Simulation summary

Q: What does BEEF-vdW give for tetragonal BaCoAuP (P4/nmm) (remark: doubtful: it includes the strain energy of another functional's geometry)?
A: The energy of formation is -0.68 eV/atom.

Q: What does r2SCAN meta-GGA give for a Sn-for-Cu substitution (SnCu) in trigonal Cu₂Al₃ (P3̄m1) (1 out of 12)?
A: The density of states within about 0.4 eV of the Fermi level is 0.264 states/eV per atom.

Q: What does PET-OMAD-S (machine-learned potential) give for triclinic Zn₂Cd₄S₅Se (P1)?
A: The transverse speed of sound in a polycrystal is 2.089 km/s and the elastic Debye temperature is 244.9 K.

Task: estimate the PET-OMat-S (machine-learned potential) result for hexagonal La₃RhAl₃Ge₂ (P6̄2m).
Answer: bulk modulus 73 GPa

Task: estimate the N12 result for the tetragonal Y₂PdGa (110) surface (P4/mmm) (7.4 Å thick) (remark: doubtful: it includes the strain energy of another functional's geometry).
Answer: surface energy 1.27 J/m2

Q: What does r2SCAN meta-GGA give for Ba2GaTe4 (P21/m) (remark: doubtful)?
A: The density of states within about 0.4 eV of the Fermi level is 0.035 states/eV per atom.

Task: estimate the DFT (PBEsol) result for In substituting for Au (8-fold site) in Ca2Au3Zn4Sn (C222) (1 in 9).
Answer: substitution energy 0.55 eV

Task: estimate the rev-vdW-DF2 result for tetragonal ThZrN₂I₂ (P4mm).
Answer: mean electron mass 1.32 m_e